optB88-vdW gives a free-standing 2D crystal of Sn₂SSe₃ (Pc) (1 layer) (remark: doubtful) a mean electron effective mass of 0.33 m_e. WC gives YScAl₂N₄ (Pmm2) a mean electron effective mass of 0.36 m_e. DFT-PBE gives a free-standing 2D crystal of Hf₃ZrSSe₇ (Cm) (1 layer) a mean electron effective mass of 0.30 m_e. r²SCAN+rVV10 predicts that Hf₃TiO₈ (Immm) (remark: doubtful) has a mean electron effective mass of 1.47 m_e. DFT-PBEsol gives CsRb₅Au₂Ge₈ (Pmm2) a mean electron effective mass of 0.64 m_e. DFT (LDA) gives a free-standing 2D crystal of Ga₄TeSeS₂ (Cm) (2 layers) a mean electron effective mass of 0.17 m_e. DFT-r2SCAN gives Ba₂MoWO₈ (I-4) (remark: doubtful) a mean electron effective mass of 2.28 m_e. DFT (LDA) predicts that Sc₂YInO₆ (R3) has a mean electron effective mass of 0.56 m_e.